Computed values

Crystal	Symmetry	Method	Remark	Result
KTi3Bi5	P6/mmm	r²SCAN+rVV10	-	⟨V_Bader⟩(K) 24.3 Å^3; ⟨V_Bader⟩(Ti) 12.8 Å^3; ⟨V_Bader⟩(Bi) 39.8 Å^3
C9H11N3O2S	Cc, No. 9	r²SCAN+rVV10 shifted to the HSE06 gap	-	direct absorption edge (α = 1 μm⁻¹) 3.33 eV; calculated onset–gap separation (E_onset − E_gap) 0.00 eV; direct absorption edge (α = 10 μm⁻¹) 3.34 eV; direct contribution to the absorption coefficient at 589 nm 0.00 per μm; maximum theoretical PV efficiency for a 0.5-micrometer-thick absorber (direct absorption only) 2.1 %
V2O3F3	P1	r²SCAN+U	-	largest spin magnetic moment in an atom-centered sphere 0.73 μ_B
La2ScHfAs4 (lanthanum scandium hafnium arsenide)	P2/m, No. 10	r2SCAN	-	maximum ρλ over the transport axes 27.8 ×10⁻¹⁶ Ω m²
C4H10BClN2O	P-1, No. 2	r²SCAN+rVV10	-	compression modulus 12 GPa
FeCo	Cmmm	r2SCAN	-	Co–Co nearest-neighbor distance 2.45 Å; minimum iron–cobalt bond distance d_min 2.45 Å
TbMnSi (terbium manganese silicide)	P4/nmm, No. 129	r2SCAN	-	mean interband ε″ (800–2500 nm) 24
BaRhIrZn intermetallic	R3m, No. 160	r2SCAN	-	maximum ρλ over the transport axes 93.6 ×10⁻¹⁶ Ω m²; degree of spin polarization of the current 21 %
Ti2PdPtGe2 (titanium palladium platinum germanide)	Pm, No. 6	r2SCAN	-	energy separation ΔE to the next valence band 0.00 eV
K2Mg2AsP	P4mm	HSE06	-	calculated band gap E_g 2.27 eV
C4H18B12	C2/c, No. 15	r²SCAN+rVV10	-	electron DOS mass m_de 8.3 m_e; effective density of states at the conduction band edge at room temperature 6e+20 per cm³; E_CB2 − E_CB1 0.00 eV; effective mass (holes) 6.5 m_e; density of states effective mass of holes 7.7 m_e; effective density of states for holes at room temperature 5.4e+20 per cm³
Ba8ZnSn2 intermetallic	C2/m, No. 12	r2SCAN	metallic, and in good metals electrons carry most of the heat	K/G 1.60; longitudinal sound velocity v_L 2.46 km/s; transverse elastic wave velocity v_t 1.43 km/s; mean sound velocity v_m 1.59 km/s; Debye temperature (Θ_D) 132 K; minimum lattice thermal conductivity κ_min 0.23 W/m-K